Within DFT (r2SCAN), Rh2Sn5 in C2/c, monoclinic is found to have a principal EFG component V_zz at the Rh site of 4.66 ×10²¹ V/m² and a quadrupole asymmetry parameter for rhodium of 0.12.